Calculated properties

Br2O2Te (P4/mmm); RPA@r2SCAN; formation energy -0.5 eV/atom
VWS3Se (R3m); rMS-RPBEl; mean density of states in a window of roughly ±0.2 eV centred on EF 0.127 states/eV per atom; spin polarization around the Fermi energy -61.20 %; maximum local spin moment 0.955 μ_B